Relaxed structures from a DFT study of N on C's site at the C core of the 30° Shockley partial in SiC (F-43m)

They can include metastable forms and reference structures, such as a clean host or a free molecule. Learned potentials proposed many of the starting structures, and made any amorphous part.

The defect in the dipole's cell (C287NSi288, charge -1), relaxed in r2SCAN:
576
Lattice="16.4965 -15.1155 0.7512 15.6266 15.1155 -0.6638 0 0 12.3218" pbc="T T T"
C 9.609 7.227 -0.274
Si 20.344 5.356 -0.166
C 20.329 7.239 -0.171
Si 11.405 7.851 -0.189
Si 22.099 7.881 -0.226
C 11.424 9.747 -0.167
C 16.855 2.199 -0.056
Si 13.263 2.817 -0.092
Si 18.618 2.834 -0.08
C 13.222 4.707 -0.143
C 18.576 4.719 -0.124
Si 15.002 5.336 -0.122
C 14.989 7.224 -0.132
Si 16.77 7.854 -0.127
C 16.779 9.741 -0.101
Si 13.221 10.37 -0.106
Si 18.56 10.373 -0.12
C 18.593 12.256 -0.067
Si 11.604 0.292 0.039
C 13.268 12.261 -0.034
Si 15.069 12.899 -0.014
C 9.869 -0.355 0.097
Si 9.957 -2.211 0.214
Si 20.633 -2.188 0.178
C 22.52 -5.335 0.317
N 8.236 -2.914 0.344
C 24.321 -2.761 0.334
Si 8.236 -4.751 0.365
Si 24.315 -4.684 0.387
C 6.472 -5.354 0.456
Si 4.748 -2.21 0.557
Si 26.148 -2.175 0.654
C 4.814 -0.331 0.67
Si 3.098 0.31 0.74
C 31.673 -0.322 0.851
Si 29.925 0.317 0.901
C 3.242 2.207 0.914
C 26.3 -0.286 0.956
Si 5.069 2.804 0.978
Si 26.522 2.895 1.137
C 5.1 4.709 1.057
C 26.545 4.767 1.168
Si 6.906 5.309 1.187
Si 8.708 7.868 1.24
C 8.772 2.141 1.321
C 24.75 2.349 1.257
C 10.523 4.696 1.328
Si 22.995 5.395 1.286
C 22.984 7.264 1.294
Si 10.551 2.796 1.386
Si 21.272 2.849 1.401
C 15.905 4.711 1.426
C 21.237 4.733 1.365
Si 12.31 5.328 1.381
Si 17.678 5.342 1.417
C 12.305 7.223 1.365
C 17.661 7.225 1.409
Si 14.093 7.851 1.406
Si 19.435 7.857 1.383
C 14.108 9.742 1.433
C 19.435 9.734 1.405
Si 15.896 10.372 1.449
C 23.087 -0.309 1.49
Si 19.6 0.321 1.549
C 14.18 2.194 1.47
C 19.517 2.207 1.464
Si 15.949 2.825 1.472
C 15.938 12.261 1.511
Si 17.73 12.901 1.499
C 12.519 -0.327 1.6
C 17.847 -0.317 1.58
Si 8.926 0.26 1.632
Si 14.272 0.308 1.571
Si 24.726 0.53 1.593
C 14.398 -12.902 1.695
Si 16.184 -12.273 1.674
C 16.23 -10.381 1.732
Si 18.019 -9.756 1.744
C 14.448 -5.348 1.749
Si 16.221 -4.719 1.736
C 16.173 -2.834 1.684
Si 12.594 -2.206 1.689
Si 17.942 -2.203 1.681
Si 12.692 -9.737 1.779
C 12.692 -7.856 1.794
C 18.032 -7.864 1.765
Si 14.467 -7.231 1.764
Si 19.822 -7.242 1.8
C 19.812 -5.348 1.78
Si 10.888 -4.728 1.804
Si 21.599 -4.714 1.828
C 10.824 -2.851 1.751
C 21.557 -2.823 1.763
Si 23.334 -2.159 1.785
C 23.416 -7.889 1.917
Si 9.132 -7.233 1.884
C 9.116 -5.349 1.887
C 25.22 -5.332 1.964
Si 5.578 -4.751 2.026
Si 7.327 -2.224 1.993
C 7.361 -0.472 1.993
Si 27.026 -4.728 2.112
C 5.593 -2.892 2.061
C 27.065 -2.834 2.189
Si 5.785 0.273 2.241
Si 28.884 -2.217 2.265
C 2.197 -0.322 2.274
Si 0.448 0.314 2.324
C 29.025 -0.322 2.419
Si 27.294 0.323 2.506
C 5.961 2.171 2.527
C 27.376 2.225 2.646
Si 25.66 5.39 2.727
Si 7.798 2.73 2.783
Si 23.89 2.95 2.825
C 7.809 4.661 2.767
C 23.876 4.803 2.814
Si 9.601 5.312 2.84
C 9.608 7.225 2.807
C 22.163 2.226 2.941
C 13.221 4.706 2.938
Si 20.343 5.351 2.914
C 14.988 7.223 2.949
C 20.325 7.23 2.91
Si 11.402 7.851 2.891
Si 22.095 7.868 2.857
C 11.421 9.749 2.914
Si 22.223 0.333 3.04
C 11.49 2.179 2.965
C 16.858 2.198 3.023
Si 13.264 2.817 2.99
Si 18.619 2.832 2.999
C 18.575 4.716 2.956
Si 15.002 5.335 2.959
Si 16.769 7.853 2.954
C 16.778 9.74 2.98
Si 13.217 10.371 2.976
Si 18.559 10.372 2.963
C 13.26 12.263 3.048
C 18.592 12.258 3.017
C 15.192 -0.321 3.12
C 20.487 -0.309 3.117
Si 11.612 0.293 3.137
Si 16.944 0.312 3.105
Si 15.06 12.899 3.067
C 17.057 -12.904 3.203
Si 18.859 -12.279 3.214
C 13.503 -2.841 3.231
C 18.855 -2.833 3.246
Si 15.267 -2.204 3.208
C 9.874 -0.354 3.22
Si 13.528 -12.266 3.253
C 13.567 -10.376 3.303
C 18.905 -10.384 3.284
Si 15.348 -9.75 3.281
Si 20.705 -9.769 3.338
C 15.355 -7.861 3.3
Si 11.803 -7.233 3.344
Si 17.137 -7.236 3.301
C 11.784 -5.356 3.33
C 17.121 -5.347 3.285
Si 13.551 -4.722 3.286
Si 18.903 -4.721 3.302
Si 9.959 -2.22 3.318
Si 20.629 -2.195 3.263
C 10.029 -7.857 3.4
C 20.722 -7.867 3.355
Si 22.518 -7.244 3.43
C 22.522 -5.331 3.397
C 24.33 -2.75 3.41
C 6.462 -5.38 3.541
Si 8.234 -4.758 3.469
Si 24.318 -4.68 3.466
C 8.224 -2.896 3.473
Si 4.751 -2.222 3.648
Si 26.178 -2.187 3.731
C 4.853 -0.335 3.779
Si 3.108 0.308 3.837
C 31.654 -0.321 3.931
C 26.415 -0.318 4.048
Si 29.906 0.317 3.988
Si 24.771 0.528 3.957
C 3.243 2.205 4
Si 5.063 2.812 4.06
C 5.098 4.713 4.139
Si 26.536 2.902 4.22
C 26.55 4.771 4.246
C 24.779 2.343 4.342
Si 6.904 5.312 4.266
Si 8.707 7.869 4.32
C 8.75 2.117 4.408
C 10.517 4.687 4.409
C 21.234 4.729 4.446
Si 22.992 5.39 4.375
C 12.302 7.22 4.444
C 22.984 7.253 4.378
C 14.189 2.195 4.548
C 19.513 2.206 4.545
Si 10.548 2.784 4.466
Si 21.267 2.847 4.484
C 15.906 4.711 4.506
Si 12.308 5.324 4.461
Si 17.678 5.34 4.497
C 17.659 7.223 4.489
Si 14.091 7.848 4.486
Si 19.433 7.852 4.463
C 14.105 9.739 4.513
C 19.43 9.729 4.487
Si 15.893 10.37 4.53
C 23.195 -0.273 4.596
Si 14.297 0.309 4.646
Si 19.59 0.32 4.638
Si 15.955 2.826 4.551
C 15.931 12.258 4.59
Si 17.718 12.9 4.579
C 12.562 -0.33 4.67
C 17.84 -0.318 4.664
C 14.391 -12.902 4.776
Si 16.179 -12.272 4.755
C 16.227 -10.38 4.813
Si 18.018 -9.754 4.825
C 18.031 -7.861 4.846
Si 14.466 -7.23 4.844
C 14.447 -5.347 4.829
Si 16.22 -4.719 4.816
C 10.873 -2.869 4.833
C 16.171 -2.834 4.764
C 21.573 -2.81 4.843
Si 12.618 -2.212 4.771
Si 17.939 -2.203 4.762
Si 8.917 0.238 4.774
Si 12.694 -9.734 4.859
C 12.692 -7.855 4.875
Si 19.822 -7.238 4.882
C 19.815 -5.343 4.861
Si 10.895 -4.743 4.881
Si 21.604 -4.707 4.909
Si 23.362 -2.141 4.872
C 23.415 -7.887 4.998
Si 9.141 -7.26 4.962
C 9.139 -5.407 4.961
C 25.218 -5.332 5.045
Si 5.576 -4.764 5.106
Si 7.345 -2.304 5.097
Si 27.023 -4.729 5.198
C 5.579 -2.901 5.156
C 27.059 -2.835 5.282
C 2.172 -0.322 5.346
Si 28.876 -2.21 5.353
Si 0.434 0.316 5.397
Si 5.705 0.282 5.387
C 28.998 -0.315 5.519
Si 27.246 0.337 5.604
C 5.951 2.173 5.612
C 7.337 -0.5 5.67
C 27.373 2.232 5.733
C 7.807 4.666 5.846
Si 25.659 5.38 5.811
Si 7.797 2.743 5.867
Si 23.894 2.905 5.895
C 23.881 4.775 5.891
Si 9.602 5.314 5.92
C 9.607 7.226 5.887
Si 22.093 7.861 5.935
C 11.504 2.181 6.04
C 22.16 2.225 6.016
C 13.225 4.709 6.017
C 18.574 4.715 6.037
Si 15.004 5.337 6.039
Si 20.341 5.348 5.995
C 14.988 7.224 6.029
C 20.323 7.226 5.99
Si 11.403 7.85 5.972
Si 16.768 7.852 6.034
C 11.422 9.746 5.993
Si 18.551 10.367 6.043
Si 22.256 0.343 6.104
C 16.859 2.198 6.105
Si 13.273 2.821 6.066
Si 18.619 2.832 6.081
C 16.773 9.737 6.06
Si 13.218 10.369 6.055
C 18.571 12.25 6.098
C 13.263 12.26 6.127
Si 15.061 12.898 6.148
C 9.976 -0.369 6.246
C 15.193 -0.32 6.208
C 20.502 -0.304 6.182
Si 11.67 0.294 6.188
Si 16.944 0.312 6.19
C 17.052 -12.903 6.282
Si 13.525 -12.265 6.338
Si 18.854 -12.276 6.297
C 13.514 -2.84 6.32
C 18.856 -2.83 6.326
Si 15.272 -2.204 6.293
Si 20.631 -2.189 6.339
C 13.565 -10.375 6.385
C 18.902 -10.382 6.364
Si 20.703 -9.771 6.422
Si 15.346 -9.749 6.363
C 15.354 -7.86 6.381
C 20.721 -7.869 6.437
Si 11.802 -7.237 6.428
Si 17.136 -7.234 6.382
C 11.787 -5.36 6.417
C 17.121 -5.346 6.366
Si 13.552 -4.722 6.37
Si 18.903 -4.719 6.383
Si 9.994 -2.253 6.378
C 10.031 -7.869 6.489
Si 22.516 -7.245 6.511
C 22.519 -5.333 6.478
Si 8.26 -4.822 6.525
Si 24.314 -4.684 6.548
C 8.281 -3.004 6.518
C 24.32 -2.76 6.494
C 6.467 -5.392 6.617
Si 4.714 -2.225 6.723
Si 26.148 -2.175 6.815
C 4.736 -0.336 6.852
Si 3.044 0.315 6.922
C 31.658 -0.322 7.01
C 26.3 -0.285 7.117
Si 29.915 0.318 7.06
C 3.23 2.209 7.083
Si 5.061 2.804 7.149
C 5.098 4.707 7.224
Si 26.522 2.895 7.301
C 26.544 4.766 7.334
Si 6.904 5.311 7.35
C 7.374 -0.513 7.427
C 24.75 2.349 7.419
Si 22.994 5.387 7.448
Si 8.708 7.868 7.401
C 8.788 2.139 7.471
Si 10.566 2.803 7.541
C 10.527 4.699 7.487
C 21.236 4.728 7.526
Si 12.313 5.331 7.541
C 12.305 7.224 7.525
C 22.986 7.251 7.456
Si 19.435 7.854 7.541
C 14.188 2.196 7.63
C 19.517 2.205 7.626
Si 15.954 2.826 7.632
Si 21.271 2.846 7.562
C 15.906 4.712 7.587
Si 17.679 5.341 7.577
C 17.66 7.225 7.569
Si 14.093 7.851 7.567
C 14.105 9.741 7.595
C 19.434 9.733 7.563
Si 15.892 10.37 7.611
C 17.848 -0.317 7.745
C 23.086 -0.309 7.652
Si 9.012 0.257 7.708
Si 14.291 0.31 7.733
Si 19.601 0.32 7.712
C 15.929 12.258 7.674
Si 17.716 12.899 7.665
Si 16.179 -12.271 7.837
C 16.174 -2.834 7.849
Si 17.943 -2.203 7.845
C 12.55 -0.327 7.759
Si 24.725 0.529 7.754
C 14.393 -12.901 7.856
C 16.227 -10.379 7.894
Si 18.016 -9.754 7.906
Si 12.69 -9.737 7.942
C 18.03 -7.862 7.926
Si 14.466 -7.231 7.927
C 14.447 -5.347 7.913
C 19.81 -5.347 7.942
Si 16.221 -4.719 7.899
C 10.874 -2.865 7.923
C 21.556 -2.823 7.924
Si 12.619 -2.21 7.855
Si 23.333 -2.159 7.946
C 12.691 -7.856 7.96
Si 9.142 -7.26 8.05
Si 19.82 -7.24 7.963
Si 10.895 -4.741 7.966
Si 21.598 -4.714 7.99
Si 7.375 -2.309 8.011
C 23.415 -7.888 8.078
C 9.14 -5.407 8.055
C 25.219 -5.332 8.125
Si 5.581 -4.756 8.174
C 5.597 -2.888 8.213
Si 27.025 -4.729 8.273
Si 5.81 0.247 8.338
C 27.064 -2.834 8.35
Si 28.882 -2.217 8.427
C 2.152 -0.324 8.437
Si 0.422 0.316 8.487
C 29.022 -0.322 8.581
Si 27.293 0.323 8.669
C 5.993 2.143 8.678
C 27.374 2.225 8.81
Si 7.823 2.736 8.942
C 7.814 4.663 8.923
Si 25.66 5.391 8.898
Si 23.89 2.95 8.988
C 23.876 4.803 8.979
Si 9.607 5.316 9
C 9.609 7.228 8.967
Si 22.096 7.869 9.011
C 11.496 2.185 9.121
C 22.163 2.226 9.103
Si 13.269 2.82 9.148
C 13.224 4.709 9.098
C 18.575 4.716 9.117
Si 15.004 5.337 9.119
Si 20.343 5.352 9.074
C 14.99 7.225 9.11
C 20.326 7.231 9.07
Si 11.404 7.853 9.052
Si 16.771 7.854 9.114
C 16.779 9.74 9.14
C 11.421 9.75 9.075
Si 13.217 10.371 9.138
Si 18.56 10.373 9.12
Si 22.223 0.333 9.203
C 16.857 2.198 9.185
Si 18.618 2.833 9.161
C 13.259 12.263 9.211
C 18.598 12.256 9.175
Si 15.059 12.899 9.231
C 9.871 -0.349 9.309
C 15.189 -0.32 9.29
C 20.487 -0.309 9.28
Si 11.614 0.298 9.266
Si 16.943 0.312 9.271
C 17.049 -12.902 9.365
Si 13.526 -12.266 9.416
Si 18.852 -12.275 9.38
C 18.902 -10.382 9.446
Si 15.346 -9.749 9.444
C 17.121 -5.346 9.448
C 13.507 -2.839 9.407
C 18.855 -2.832 9.41
Si 9.963 -2.224 9.444
Si 15.269 -2.204 9.377
Si 20.629 -2.194 9.425
C 13.566 -10.376 9.466
Si 20.704 -9.772 9.504
C 15.355 -7.861 9.463
C 20.721 -7.869 9.517
Si 11.803 -7.232 9.512
Si 17.137 -7.235 9.463
C 11.785 -5.355 9.503
Si 13.552 -4.72 9.454
Si 18.903 -4.72 9.465
C 10.03 -7.857 9.579
Si 22.517 -7.245 9.592
C 22.521 -5.331 9.558
Si 8.239 -4.763 9.589
Si 24.318 -4.681 9.627
C 8.237 -2.906 9.576
C 24.329 -2.75 9.571
C 6.465 -5.379 9.693
Si 4.758 -2.216 9.793
Si 26.178 -2.187 9.893
C 4.829 -0.334 9.881
Si 3.098 0.307 9.97
C 31.648 -0.322 10.099
Si 24.772 0.528 10.119
C 26.415 -0.318 10.211
Si 29.903 0.317 10.154
C 3.246 2.204 10.153
Si 5.078 2.789 10.22
C 5.104 4.699 10.296
Si 26.536 2.903 10.385
C 26.55 4.772 10.414
Si 6.908 5.307 10.427
C 24.779 2.344 10.505
Si 22.993 5.398 10.537
C 22.984 7.266 10.54
Si 8.708 7.868 10.481
C 8.78 2.147 10.556
Si 10.556 2.8 10.625
Si 21.268 2.85 10.646
C 10.526 4.698 10.568
C 21.235 4.734 10.607
Si 12.312 5.33 10.621
C 12.306 7.224 10.605
C 17.661 7.225 10.65
Si 14.094 7.851 10.647
Si 19.436 7.857 10.621
C 19.437 9.734 10.645
C 14.182 2.194 10.711
C 19.513 2.208 10.707
Si 15.951 2.825 10.713
C 15.906 4.711 10.668
Si 17.679 5.342 10.658
C 14.109 9.741 10.674
Si 15.897 10.372 10.69
Si 17.73 12.901 10.738
C 12.518 -0.326 10.832
C 17.839 -0.317 10.828
C 23.196 -0.272 10.758
Si 8.926 0.261 10.825
Si 14.273 0.309 10.809
Si 19.589 0.321 10.801
C 15.938 12.26 10.75
C 14.389 -12.902 10.938
Si 16.178 -12.272 10.918
C 16.172 -2.834 10.93
Si 12.601 -2.205 10.935
Si 17.94 -2.202 10.926
C 16.227 -10.38 10.975
Si 18.017 -9.754 10.987
Si 12.694 -9.734 11.023
C 12.693 -7.854 11.04
C 18.032 -7.861 11.007
Si 14.467 -7.23 11.008
Si 19.823 -7.238 11.043
C 14.448 -5.347 10.994
C 19.815 -5.343 11.022
Si 10.89 -4.727 11.045
Si 16.221 -4.719 10.98
C 10.837 -2.85 11.002
C 21.574 -2.81 11.004
Si 23.363 -2.141 11.034
C 7.339 -0.487 10.997
Si 9.133 -7.234 11.131
C 9.119 -5.352 11.135
Si 21.605 -4.707 11.07
Si 7.34 -2.237 11.109
C 23.416 -7.89 11.158
C 25.218 -5.332 11.206
Si 5.58 -4.751 11.253
C 5.607 -2.893 11.311
Si 27.024 -4.729 11.359
C 27.059 -2.835 11.444
Si 28.876 -2.211 11.515
C 2.19 -0.322 11.501
Si 5.795 0.261 11.474
Si 0.446 0.315 11.558
C 29 -0.316 11.684
Si 27.247 0.336 11.768
C 5.975 2.162 11.769
C 27.375 2.23 11.895
Si 7.81 2.735 12.025
C 7.812 4.664 12.006
Si 25.657 5.391 11.973
Si 23.895 2.91 12.056
C 23.881 4.783 12.052
Si 9.605 5.315 12.081
C 11.489 2.18 12.205
C 22.16 2.228 12.178
C 20.503 -0.303 12.342
Si 22.257 0.345 12.265
C 17.057 -12.904 12.441
C 15.177 -0.32 12.367
Si 16.936 0.312 12.35
Si 13.526 -12.267 12.5
Si 18.86 -12.279 12.453
C 13.567 -10.376 12.547
C 18.905 -10.385 12.523
Si 15.348 -9.75 12.524
C 15.357 -7.861 12.543
Si 17.138 -7.235 12.543
C 17.123 -5.346 12.527
Si 13.55 -4.719 12.532
Si 18.904 -4.719 12.544
C 13.499 -2.837 12.481
C 18.858 -2.83 12.487
Si 15.263 -2.204 12.454
Si 20.707 -9.775 12.579
C 20.722 -7.871 12.595
Si 11.801 -7.229 12.59
C 11.78 -5.35 12.579
C 10.025 -7.85 12.651
Si 22.517 -7.247 12.671
